With GGA-PBE, we obtain for Sb$_{3}$B$_{5}$As$_{8}$ (Pm) a volume of 21.5 Å³ per atom.
Calculations on a nanosheet of indium(II) selenide (+2% equibiaxial in-plane strain) with LDA yield a mean distance to the nearest neighbour of 2.641 Å, a height between the outermost atoms of 3.259 Å, a shortest distance from Se to its first shell of neighbours of 2.641 Å and a longest distance from Se to its first shell of neighbours of 2.671 Å.
Calculations on RuAsP (Pmn2$_{1}$) (ε = -2.25% along [001], all other strain components zero) with GGA-PBE (remark: without LO-TO splitting) yield a top optical phonon of 458 cm⁻¹.
Calculations on Ni$_{5}$Zn$_{2}$B$_{2}$As (P4/mbm) with GGA-PBE yield a volume of 10.9 Å³ per atom.
With GGA-PBEsol, we obtain for TaSiCSn (Pmm2) ((001)-plane biaxial strain: -1.6%) a lattice constant a of 2.920 Å, a lattice constant b of 2.997 Å, a lattice constant c of 7.368 Å, a density of 8.748 g/cm³, a mean distance to the nearest neighbour of 2.126 Å and a shortest distance from Sn to its first shell of neighbours of 2.160 Å.
Calculations on Sn$_{3}$GeO$_{8}$ (C2/m) with GGA-PBEsol yield a hole mass (harmonic mean over directions) of 1.419 m_e.
Calculations on Ta$_{3}$NbRu$_{4}$ (I4/mmm) (at p = 4 GPa) with GGA-PBE yield a volume of 15.8 Å³ per atom.
Calculations on Zn$_{2}$NCl (P3m1) with PET-MAD-S 1.6+D3(BJ) (machine-learned potential) yield a lowest optical phonon at the zone centre (negative if imaginary) of 79.08 cm⁻¹.